Simulation summary

| formula | symmetry | case | theory | remark | ¹⁸³W anisotropic HFCC (A∥ − A_iso)/2 [MHz] |
|---|---|---|---|---|---|
| ordered Hf0.5Zr0.5O2 | Pc, no. 7 | La_Hf-W_Hf complex, polar orthorhombic phase, Hf and Zr in alternate (001) planes, charge -2, spin 3/2, about C1 symmetry, nucleus: W with 6 O at 2.07 to 2.19 Å, part of the defect and with the most spin | r²SCAN on HSE06 geometries | transition-metal guests' couplings missed their lab check; the orbital term is left out, and may be large; the isotropic part lacks core polarization; in a test radical the isotropic part was over 25% off the all-electron value | -1.93 |